With HSE, we obtain for hexagonal ZnSnSSe [P6₃mc, no. 186] a calculated band-gap energy of 1.3 eV.

Calculations on cubic MgYCu₄ intermetallic [F4̄3m, no. 216] with HSE yield a calculated band-gap energy of 0.0 eV.

With HSE12s, we obtain for orthorhombic TaMo₃Ni₂Co₂ intermetallic [Fmm2, no. 42] a calculated band-gap energy of 0.0 eV.

With GGA-PBEsol, we obtain for tetragonal NbCoNiAl intermetallic [P4₂/mmc, no. 131] an electronic density of states near the Fermi level (within about 0.4 eV) of 0.741 states/eV per atom, a DOS spin polarization near EF of -9.59 % and a relative energy E_rel (reference: F4̄3m ordering) of -13.93 meV atom⁻¹.

With GGA-PBEsol, we obtain for tetragonal Pt₅PdZn₄ intermetallic [P4/mmm, no. 123] an E_f of -0.5 eV atom⁻¹.

With PET-OMAD-S (machine-learned potential), we obtain for Sr2CdAg4Ga3 [P-4m2] an arithmetic mean of the Voigt and Reuss shear moduli of 16.52 GPa, a Hill-averaged Young's modulus of 45.27 GPa, an elastic tensor component C11 of 77.87 GPa, an elastic tensor component C12 of 36.21 GPa, an elastic tensor component C13 of 56.17 GPa and an elastic tensor component C33 of 77.94 GPa.

With SCAN+rVV10, we obtain for monoclinic MnPdSeS₃ [Cm, no. 8] (-0.8% uniaxial strain along [010]) a maximum local spin moment of 3.095 μB, an E(ε) − E(0) of 0.411 meV atom⁻¹ and a stress along the uniaxial loading direction (positive for tension) of -0.925 GPa.

Calculations on Ta6WPd [I4/mmm] with GGA-PBEsol yield a B0 of 228 GPa.

With AM05, we obtain for Nb6MoCo [Pmmm] an electronic density of states near the Fermi level (within about 0.2 eV) of 0.791 states/eV per atom.

Calculations on rock salt NaH with PET-OMat-S (machine-learned potential) yield an arithmetic mean of the Voigt and Reuss shear moduli of 17.52 GPa, a Hill-averaged Young's modulus of 43.18 GPa, an elastic tensor component C11 of 47.73 GPa, an elastic tensor component C12 of 16.42 GPa, an elastic tensor component C44 of 18.89 GPa and a ν (Hill average) of 0.232.

Calculations on tetragonal vanadium palladium telluride VPd₅Te [P4/mmm, no. 123] with HSE yield a net magnetic moment μ of 0.0 μ_B/atom.

With r2SCAN+D3(BJ), we obtain for tetragonal AgH₄WNTe₄ [I4̄, no. 82] a calculated smallest valence-to-conduction band gap at the same k-point of 0.986 eV.

With PET-MAD-S 1.6 (machine-learned potential), we obtain for triclinic Zn₂Si₂PSb₂As [P1, no. 1] (P1 order with 50% unlike pairs) an arithmetic mean of the Voigt and Reuss shear moduli of 37.99 GPa, a Hill-averaged Young's modulus of 94.67 GPa, a largest normal-mode wavenumber at the simulation cell's Brillouin-zone center of 423.0 1/cm, a relative energy E_rel (reference: C2 ordering) of -2.805 meV atom⁻¹, a ν (Hill average) of 0.246 and an aggregate compressional wave velocity VP of 4.896 km s⁻¹.

With GGA-PBEsol, we obtain for cubic silver germanide Ag₇Ge [Fm3̄m, no. 225] (+1% biaxial strain in the (001) plane) an electronic density of states near the Fermi level (within about 0.2 eV) of 0.277 states/eV per atom, an E(ε) − E(0) of 0.613 meV atom⁻¹ and an average in-plane stress (tensile positive) of 0.738 GPa.

Calculations on tetragonal V₂PdCu intermetallic [P4/mmm, no. 123] with DFT-LDA yield a V/N of 13 Å3/atom.

With HSE, we obtain for orthorhombic ordered SnSe₀.₅Te₀.₅ [Pmn2₁, no. 31] (on the lattice of Ge2SeTe) an electronic density of states near the Fermi level (within about 0.2 eV) of 0.027 states/eV per atom.

Calculations on trigonal BaOsGeO₆ [P312, no. 149] (+1.2% shear strain between [1-100] and [11-20]) with GGA-PBEsol yield a calculated band-gap energy of 0.0 eV.

Calculations on triclinic SeS [P1, no. 1] (at 1.5 GPa) with rev-vdW-DF2 (remark: doubtful: it relaxed to a cell whose proportions differ from the given one's by over 8%) yield a calculated band-gap energy of 0.9 eV.

With GGA-PBEsol, we obtain for rhombohedral AgZn₅Ga₄ intermetallic [R3̄m, no. 166] an electronic density of states near the Fermi level (within about 0.2 eV) of 0.281 states/eV per atom, an arithmetic mean of the Voigt and Reuss shear moduli of 29.41 GPa, a Hill-averaged Young's modulus of 78.34 GPa, an elastic tensor component C11 of 95.69 GPa, an elastic tensor component C12 of 59.53 GPa and an elastic tensor component C13 of 62.35 GPa.

Calculations on trigonal lithium manganese copper oxide Li₁₄MnCuO₉ [P3, no. 143] (+3% biaxial strain in the (0001) plane) with r²SCAN (remark: doubtful: the cells may be in different spin or electronic states, so their differences needn't come from the stated change) yield a smallest first-neighbour distance of lithium of 1.902 Å.

With GGA-PBEsol, we obtain for Na2SnBrI3 [I4mm] a calculated band-gap energy of 0.8 eV.

Calculations on monoclinic lead tin sulfide Pb₃SnS₄ [C2/c, no. 15] (-1.5% uniaxial strain along [001]) with r²SCAN yield an E(ε) − E(0) of 1.237 meV atom⁻¹ and a stress along the uniaxial loading direction (positive for tension) of -0.982 GPa.

With r²SCAN, we obtain for monoclinic Ni₄CuAgIn₆ intermetallic [P2/m, no. 10] (+1.6% uniaxial strain along [100]) a longest In–X distance (X = first-shell neighbor) of 3.225 Å and an average lateral strain of -0.464 %.

With HSE06+D3, we obtain for C10H6Cl2N2S2 [P-1] a calculated smallest valence-to-conduction band gap at the same k-point of 3.496 eV.